N on O's site in amorphous InGaZnO4 (cooled at 270 K/ps), at an O site originally bonded to Ga at 1.90 Å, Ga at 2.04 Å, In at 2.12 Å, In at 2.30 Å by r2SCAN (remark: a learned potential made the glass; not checked against measurements, and a related check on crystals missed; the RPA puts such levels lower in energy; one site in one model) → (1−/1+) charge transition level below the CBM 0.44 eV
methylated amorphous SiO2 as a model for SiOCH, with 2.8 Si–CH3 nm⁻² and 1.4 OH nm⁻², reaction O-H* + SiMe3(OMe) → O-SiMe3* + MeOH (SiMe3(OMe) = methoxytrimethylsilane), 10 Pa gas pressure, 1.45 nm² cell by transition-state theory on r²SCAN+rVV10 (remark: this method missed its lab check on sticking probabilities; one patch of a glass that a learned potential made; the slab may have a lower form) → activation energy for reaction out of the adsorbed state from the Arrhenius equation at 250 °C 1.40 eV, lg(A/s⁻¹) for the forward reaction of the adsorbed reactant, T = 250 °C 11.7, log10 of the first-order rate constant for reaction of the adsorbed species, in s⁻¹, at 250 °C -1.8, common logarithm of the rate coefficient for the reverse process (per second) at 250 °C -2.4, log10 of the reaction probability at 250 °C -12.5
pristine Ru(0001), reaction Ru(dmbd)(CO)3 → Ru(dmbd)(CO)2* + CO* (Ru(dmbd)(CO)3 = tricarbonyl(2,3-dimethylbutadiene)ruthenium) at a full inhibitor layer of acetic acid (bound by AcOH → C2H3O2* + ½ H2; 7.6 per nm²), less one molecule per cell,, simulation cell cross-section 1.57 nm² by optB88-vdW//r²SCAN+rVV10 (remark: not checked against measurements; a spectator ligand has slipped on or left its metal; the inhibitors move aside, over an unknown barrier) → reaction energy with the products still adsorbed, referenced to the separated reactants 1.17 eV
diamond cubic silicon, Hf_i center, spin-polarized, total moment 2 μB at charge state +2 and 3 μB at charge state +1 by DD-r²SCAN (remark: the spin is unsure; such values missed their lab check) → photoluminescence linewidth at 0 K for recombination of a conduction-band electron with the defect in charge state +2 0.10 eV, luminescence band width at 0 K for capture of a hole by the defect with charge +1 0.11 eV
layer of atomic N on the Ni/Si-terminated NiSi(111) surface, axes b < a < c, 10.4 N atoms/nm² by BEEF-vdW on rescaled rev-vdW-DF2 geometries (remark: the same calculation in rev-vdW-DF2 missed its lab check on pure metals) → mean adsorption energy per N atom (N taken from gaseous NH3 minus 3/2 H2, negative if exothermic) 0.27 eV
β-Ga2O3 [C2/m], Sn on Ga's site next to interstitial H, charge 0, at a 6-fold site of Ga, Cs symmetry, local vibrational mode: the 3rd highest of 3, a bend or wag of H across its bonds to Ga and Ga by PBEsol at r²SCAN's lattice → harmonic frequency ω 988 1/cm
amorphous HfO2 with 6.7 OH per nm², reaction PH3 → PH2* + H*, 1.19 nm² cell, gas at 10 Pa by transition-state theory on rev-vdW-DF2//r²SCAN+rVV10 (remark: this method missed its lab check on sticking probabilities; a lower path may exist; one patch of a glass that a learned potential made; other bonds change too; with estimated vibrations) → log10 of the first-order rate constant for reaction of the adsorbed species, in s⁻¹, at 250 °C -6.3
dissociation of adsorbed CCHN into adsorbed CHC and N on the Al/Ni-terminated NiAl(110) surface by RPBE//rev-vdW-DF2 (remark: not checked against measurements) → energy of reaction with all species adsorbed separately 0.09 eV